Simulation summary

We ran r2SCAN+rVV10 on ScCoCsSe₃ in Cmcm and found that its root-mean-square displacement of Cs along one axis at 0 K is 0.048 Å, its root-mean-square displacement of Co along one axis at 0 K is 0.047 Å, its root-mean-square displacement of Sc along one axis at 0 K is 0.050 Å and its root-mean-square displacement of Se along one axis at 0 K is 0.044 Å.